Computed values

LAK on r²SCAN geometries run on glassy InGaZnO4, Zn atom (neighbours O at 1.95, 2.00, 2.00 and 2.08 Å; nearest metal In at 2.97 Å; 2.24 Å from the defect) at an O vacancy (charge +1; the missing O was bonded to 2 In, 1 Ga and 1 Zn; nearest metals Zn at 2.2 Å, In at 2.3 Å, In at 2.3 Å, Ga at 2.5 Å and Zn at 3.3 Å) (remark: a learned potential made the glass; the structure isn't a minimum in HSE06; it may ionize in a larger cell; this form is never the stable one in HSE06) finished: net s spin on the atom (in its PAW sphere) = 0.005 electrons, net p spin on the atom (in its PAW sphere) = 0.007 electrons, net d spin on the atom (in its PAW sphere) = 0.013 electrons